| Formula | Space group | Method | E_f [eV/atom] |
|---|---|---|---|
| monoclinic C₁₆H₁₄I₂N₂ | P2₁/c | r²SCAN+rVV10 | 0.06 |
| CoZnSn | Pnma | r2SCAN meta-GGA | 0.04 |
| monoclinic Na₃LiPa₂Se₆ | C2/m | r²SCAN+rVV10 | -1.57 |
| hexagonal ZrCo₂Ga₃ | P6/mmm | r2SCAN meta-GGA | -0.33 |
| orthorhombic La₂AgGa₃ | Fmmm | r2SCAN meta-GGA | -0.66 |
| tetragonal Rb₂TlBr₅ | I4mm | r²SCAN+rVV10 | -1.29 |
| monoclinic Zr₅Te₈ | C2/m | r²SCAN+rVV10 | -1.08 |
| monoclinic Y₅CS₅ | C2/m | r2SCAN meta-GGA | -2.08 |
| rhombohedral BaCo₂(PO₄)₂ | R3̄ | r²SCAN+U | -2.46 |
| rhombohedral BaCo₁₂B₆ | R3̄m | r2SCAN meta-GGA | -0.13 |
| cubic Rb₂LiRhF₆ | Fm3̄m | r2SCAN meta-GGA | -2.66 |
| monoclinic C₄H₁₂AlN | P2₁/c | r²SCAN+rVV10 | -0.18 |
| rhombohedral LiAgSr₂Br₆ | R3 | r²SCAN+rVV10 | -1.84 |
| In7Bi5 | Cm | r²SCAN+rVV10 | 0.04 |
| monoclinic AgNbF₆ | C2/m | r2SCAN meta-GGA | -2.85 |
| CsNaGa2H8 | R-3 | r2SCAN meta-GGA | -0.22 |